Calculated properties

* chalcopyrite magnesium germanium diphosphide, O_P defect: r2SCAN with HSE06 band edges ε(+/0) − E_v 0.45 eV, E_c − ε(+/0) 1.66 eV, ε(0/-) − E_v 1.24 eV, E_c − ε(0/-) 0.87 eV
* Sr2CaMg(101) in No. 99, terminated by a half layer of Ca, with Mg beneath: r²SCAN work function 2.92 eV
* Ba2YCu2CoO7 in Pmmm, (011) surface, ending in half a plane of Ba over CuO: r²SCAN work function 3.53 eV
* SrCaCu2As2(10-12) in No. 164, As-terminated, with Cu beneath: r²SCAN vertical relaxation of surface arsenic (negative towards the centre of the slab) -0.10 angstrom
* BeZnSi2P4 in No. 82, Li_Be defect, in the growth that favours it most: r2SCAN with HSE06 band edges formation energy (E_F = E_g/2) 0.60 eV
* monoclinic HfO2 in P21/c, Si on Hf's site next to Ta on Hf's site: HSE06 (remark: some electrons of Si_Hf–Ta_Hf(-3) may be the host's own; shallow levels aren't counted) lowest stable charge state -3 e
* Mg3ZnO4 in Cm, Mg migration by the interstitial mechanism, charge: 2, path: the easiest: HSE06 on a learned potential's paths migration barrier 0.73 eV
* Ti2Ni2AlBi in No. 122, V_Bi defect: r2SCAN with HSE06 band edges zero-phonon line for hole capture in charge state 0 0.46 eV, reorganization energy for hole capture by the q = 0 defect 0.06 eV, peak photon energy emitted if hole capture by the 0 charge state is radiative 0.40 eV, emission linewidth at 300 K for hole capture by the 0 charge state 0.13 eV